Simulation summary

[LAK] rhombohedral Ga2B2P3Sb (R3m), under biaxial strain of +4.5% in the (0001) plane: hole conductivity effective mass (directional harmonic mean) = 0.225 m_0
[DFT (PBEsol)] cubic MnCr4Al (F-43m): E_f = 0.10 eV per atom
[DFT (PBEsol)] tetragonal Fe7Si (I4/mmm): average DOS within approximately ±0.2 eV of the Fermi level = 0.940 states/eV per atom, near-E_F spin polarization = 23.61 %, highest spin magnetic moment among all atomic sites = 2.246 μB
[DFT (PBEsol)] monoclinic Ni3PdSn3 (Cm): mean atomic volume = 16.3 Å³ per atom
[MACE-MPA-0 (machine-learned potential)] hexagonal CdSe (P63/mmc), relaxed from the NiAs structure type (remark: doubtful: it includes the strain energy of another functional's geometry): E_f = -0.45 eV per atom; vs observed: CdSe (hexagonal, P63mc): formation enthalpy = -144.8 kJ/mol (298 K)
[TASK] trigonal RbAgSiCl6 (P312), at 4 GPa: computed smallest direct gap = 4.300 eV
[HSE06+D3(BJ)] monoclinic C18H8N4O2 (C2/m), uniaxial strain ε = -1% along [100] (remark: doubtful): m_e* = 1.40 m_0
[DFT (r2SCAN)] Co2NiAl5 (R-3m), at 3 GPa: average DOS within approximately ±0.2 eV of the Fermi level = 0.629 states/eV per atom, near-E_F spin polarization = -55.05 %, highest spin magnetic moment among all atomic sites = 1.606 μB
[revTPSS] BeCaO2 (I-42d): absorption edge at α = 10 μm⁻¹ = 5.737 eV, reflectance at 589 nm = 10.41 %, real refractive index (589 nm) = 1.953, extinction coefficient k at 589 nm = 0.000, real refractive index (193 nm) = 2.544, extinction coefficient k at 193 nm = 0.685
[PET-OMat-S (machine-learned potential)] rhombohedral Ti3NbC2N2 (R3m), uniaxial strain ε = -4.5% along [11-20]: energy relative to the unstrained structure = 26.23 meV per atom, uniaxial tensile stress (negative in compression) = -18.75 GPa
[DFT (r2SCAN)] monoclinic Cs3KAg2As2 (Pm): m_e* = 0.42 m_0
[PET-OMAD-S (machine-learned potential)] hexagonal TaRuGe (P-6m2) (remark: without LO-TO splitting): highest Γ-point phonon frequency = 270 cm-1
[hybrid DFT (HSE06)] tetragonal Ag6CdAl (P4/mmm) (remark: doubtful: the cells may differ in a second way, such as a distortion that only some of them made, so their differences needn't come from the stated change): average DOS within approximately ±0.2 eV of the Fermi level = 0.265 states/eV per atom
[DFT (r2SCAN)] kesterite Cu2ZnGeTe4: mean atomic volume = 27.2 Å³ per atom
[DFT (r2SCAN)] delafossite PdCoO2 (R-3m), uniaxial strain ε = +2% along [0001]: average DOS within approximately ±0.2 eV of the Fermi level = 0.135 states/eV per atom, energy relative to the unstrained structure = 6.325 meV per atom, uniaxial tensile stress (negative in compression) = 9.847 GPa
[DFT (r2SCAN)] tetragonal MgK2SnS4 (P-42m): mean atomic volume = 29.9 Å³ per atom